Computed values

In-Ga-O in the amorphous phase (In:Ga at. ratio 1:5), Ga atom (bonded to 5 O; 3.22 Å from the defect) at interstitial H (charge -1; as a hydroxyl; nearest metals Ga at 2.6 Å, In at 2.7 Å, Ga at 2.8 Å, Ga at 3.1 Å and Ga at 3.2 Å) / HSE06 on r2SCAN geometries (remark: such values missed their lab check; a learned potential made the glass; metals trap two of the electrons, and in HSE06 such forms are almost never as stable as charge +1; includes a lasting rearrangement of the glass) / quadrupole coupling C_Q of ⁷¹Ga 15.2 MHz
Ga-Zn-O in the amorphous phase (Ga:Zn at. ratio 5:1), Ga atom (bonded to 4 O; 3.39 Å from the defect) at an O vacancy holding two H (charge 0; as two H on metals; the missing O was bonded to 3 Ga; nearest metals Ga at 1.7 Å, Ga at 1.9 Å, Ga at 2.3 Å, Ga at 3.3 Å and Ga at 3.4 Å) / LAK on r2SCAN geometries (remark: such values missed their lab check; a learned potential made the glass; the sign means little, as η is near 1) / quadrupole coupling C_Q of ⁷¹Ga -15.4 MHz
non-crystalline In–Ga–Zn oxide with [In]:[Ga]:[Zn] = 1:4:1, Ga atom (with a share of the trapped electrons; neighbours O at 1.86, 1.86 and 1.95 Å; nearest metal In at 2.59 Å; 3.9 Å from the defect) at interstitial H (charge -1; as a hydroxyl; nearest metals Ga at 2.5 Å, Zn at 2.5 Å, Ga at 2.5 Å, Ga at 2.5 Å and Ga at 2.7 Å) / r²SCAN (remark: such values missed their lab check; a learned potential made the glass; metals trap two of the electrons, and in HSE06 such forms are almost never as stable as charge +1; includes a lasting rearrangement of the glass; the sign means little, as η is near 1) / quadrupole coupling C_Q of ⁷¹Ga 24.9 MHz / field-gradient asymmetry η 0.89
amorphous Ga2O3, Ga atom (bonded to 4 O at 1.84 to 1.86 Å) (the lower in coupling of 2 such), defect-free, quenched sample 7 / r2SCAN with semicore states (remark: such values missed their lab check; a learned potential made the glass) / quadrupole coupling C_Q of ⁷¹Ga 11.7 MHz
In-Ga-O in the amorphous phase (In:Ga at. ratio 1:2), Ga atom (bonded to 5 O; to 6 O without the defect; 2.31 Å from the defect) at an O vacancy (charge 0; the missing O was bonded to 3 Ga; nearest metals Ga at 1.6 Å, Ga at 1.7 Å, Ga at 2.3 Å, Ga at 2.9 Å and Ga at 3.1 Å) / r²SCAN (remark: such values missed their lab check; a learned potential made the glass) / quadrupole coupling C_Q of ⁷¹Ga -16.0 MHz / field-gradient asymmetry η 0.69
amorphous Ga-Zn oxide (Ga:Zn = 2:1), Ga atom (with a share of the trapped electrons; neighbours O at 1.91, 1.92 and 1.94 Å; nearest metal Ga at 2.51 Å; 1.6 Å from the defect) at an O vacancy (charge 0; the missing O was bonded to 2 Ga and 1 Zn; nearest metals Ga at 1.5 Å, Ga at 1.6 Å, Zn at 3.3 Å, Ga at 3.3 Å and Ga at 3.5 Å) / LAK on r2SCAN geometries (remark: such values missed their lab check; a learned potential made the glass) / quadrupole coupling C_Q of ⁷¹Ga -19.6 MHz / field-gradient asymmetry η 0.25
In-Ga-O in the amorphous phase (In:Ga at. ratio 1:1), Ga atom (bonded to 4 O; 3.70 Å from the defect) at an O vacancy holding one H (charge +1; as H on metal; the missing O was bonded to 3 Ga; nearest metals Ga at 1.7 Å, Ga at 2.0 Å, Ga at 2.3 Å, Ga at 3.3 Å and In at 3.5 Å) / LAK on r2SCAN geometries (remark: such values missed their lab check; a learned potential made the glass) / quadrupole coupling C_Q of ⁷¹Ga 16.3 MHz